HSE06 predicts that the (100) surface of Hf6C3N2O in C2/m (13.7 Å film) has a density of states within about 0.2 eV of the Fermi level of 0.167 states/eV per atom.
optPBE-vdW gives a (110)-oriented TaMn surface in No. 221 (slab thickness = 10.7 Å) a density of states within about 0.2 eV of the Fermi level of 0.852 states/eV per atom.
r2SCAN+SOC gives a (010)-oriented Nb$_2$CuSi$_2$ surface in No. 71 (slab thickness = 12.9 Å) a density of states within about 0.2 eV of the Fermi level of 0.542 states/eV per atom.
HISS gives the (100) surface of Ca2Ag in I4/mmm (7.3 Å film) (remark: doubtful) a density of states within about 0.2 eV of the Fermi level of 0.712 states/eV per atom.
PBEsol gives the (110) surface of Co3GaAl2 in P4/mmm (4.0 Å film) a density of states within about 0.2 eV of the Fermi level of 1.498 states/eV per atom, a spin polarisation near the Fermi level of -60.80 % and a largest spin moment on one atom of 0.741 μB.
r2SCAN+rVV10 predicts that the (100) surface of Sc2AlSi2 in P4/mbm (19.6 Å film) has a density of states within about 0.2 eV of the Fermi level of 0.427 states/eV per atom.
LDA predicts that a (010)-oriented Y$_3$Au$_2$Ge$_4$ surface in No. 12 (slab thickness = 4.4 Å) has a density of states within about 0.2 eV of the Fermi level of 0.335 states/eV per atom.
OFR2 gives Hf2TaC2N in P3m1 a density of states within about 0.2 eV of the Fermi level of 0.261 states/eV per atom.
PBEsol predicts that a (10-10)-oriented BaRh$_2$Sb surface in No. 166 (slab thickness = 5.2 Å) has a density of states within about 0.2 eV of the Fermi level of 0.885 states/eV per atom.
r2SCAN predicts that the (010) surface of W4Mo2C3 in Cm (9.0 Å film) has a density of states within about 0.2 eV of the Fermi level of 0.726 states/eV per atom.
HSE06 predicts that DyCd$_2$ in No. 191 has a density of states within about 0.2 eV of the Fermi level of 1.003 states/eV per atom, a spin polarisation near the Fermi level of -58.96 % and a largest spin moment on one atom of 4.483 μB.
vdW-DF2 predicts that a sheet of HfVS2Se2 in Pm (1 layer) has a density of states within about 0.2 eV of the Fermi level of 0.405 states/eV per atom, a spin polarisation near the Fermi level of 81.14 % and a largest spin moment on one atom of 1.160 μB.
BEEF-vdW gives a (100)-oriented Sr$_5$Ga$_2$ surface in No. 15 (slab thickness = 9.0 Å) a density of states within about 0.2 eV of the Fermi level of 1.181 states/eV per atom.
LDA gives a (110)-oriented Sc$_5$Al$_3$ surface in No. 123 (slab thickness = 4.4 Å) a density of states within about 0.2 eV of the Fermi level of 1.587 states/eV per atom.
PBEsol predicts that a (10-10)-oriented TaMo$_2$N$_3$ surface in No. 162 (slab thickness = 12.9 Å) has a density of states within about 0.2 eV of the Fermi level of 0.454 states/eV per atom.
r2SCAN gives a (110)-oriented Sc$_5$RuAl$_4$ surface in No. 123 (slab thickness = 9.3 Å) a density of states within about 0.2 eV of the Fermi level of 0.583 states/eV per atom.
vdW-DF2 gives the (110) surface of La5Ag3 in P4/mmm (10.6 Å film) a density of states within about 0.2 eV of the Fermi level of 1.301 states/eV per atom.
r2SCAN+SOC predicts that the (10-10) surface of Sc3Pd2Al3Si in P-62m (18.4 Å film) has a density of states within about 0.2 eV of the Fermi level of 0.440 states/eV per atom.
r2SCAN predicts that a (101)-oriented YNi$_2$Cu$_4$ surface in No. 139 (slab thickness = 3.8 Å) has a density of states within about 0.2 eV of the Fermi level of 0.499 states/eV per atom.
vdW-DF2 gives a (11-20)-oriented ZrCuSn surface in No. 187 (slab thickness = 6.6 Å) a density of states within about 0.2 eV of the Fermi level of 0.807 states/eV per atom.
SCAN+rVV10 predicts that a (001)-oriented Hf$_4$TaN$_4$ surface in No. 87 (slab thickness = 4.5 Å) has a density of states within about 0.2 eV of the Fermi level of 0.462 states/eV per atom.
HISS predicts that the (110) surface of NbAu2Zn3 in P4/mmm (8.1 Å film) has a density of states within about 0.2 eV of the Fermi level of 0.261 states/eV per atom.
r2SCAN gives the (010) surface of Si2CGe in Cm (5.0 Å film) a density of states within about 0.2 eV of the Fermi level of 0.497 states/eV per atom.
TM gives a (110)-oriented Ir$_3$ZnGa$_2$ surface in No. 123 (slab thickness = 4.3 Å) a density of states within about 0.2 eV of the Fermi level of 1.042 states/eV per atom.
HSE06 predicts that a (010)-oriented Ti$_2$GaGe$_3$ surface in No. 38 (slab thickness = 10.9 Å) has a density of states within about 0.2 eV of the Fermi level of 0.416 states/eV per atom.
rev-vdW-DF2 gives CaAuAs in P-6m2 a density of states within about 0.2 eV of the Fermi level of 0.289 states/eV per atom and a mean Fermi velocity of 4.489 10⁵ m/s.
HSE06 predicts that a (100)-oriented NbZnGa surface in No. 129 (slab thickness = 5.5 Å) (remark: doubtful) has a density of states within about 0.2 eV of the Fermi level of 0.471 states/eV per atom.
rMS-RPBEl predicts that a (0001)-oriented Ni$_3$Au$_2$In$_2$ surface in No. 166 (slab thickness = 6.7 Å) (remark: doubtful) has a density of states within about 0.2 eV of the Fermi level of 0.568 states/eV per atom.
PBEsol predicts that a (001)-oriented Ta$_2$Mo$_3$ surface in No. 123 (slab thickness = 8.0 Å) has a density of states within about 0.2 eV of the Fermi level of 1.455 states/eV per atom.
r2SCAN+rVV10 predicts that a (110)-oriented TiRuRhAl surface in No. 216 (slab thickness = 10.6 Å) has a density of states within about 0.2 eV of the Fermi level of 0.470 states/eV per atom.
PBEsol gives the (110) surface of Hf4ZrC2N3 in I4mm (6.8 Å film) a density of states within about 0.2 eV of the Fermi level of 0.230 states/eV per atom.
r2SCAN gives the (11-20) surface of Mg3Pd in P63/mmc (9.2 Å film) (remark: doubtful) a density of states within about 0.2 eV of the Fermi level of 0.472 states/eV per atom.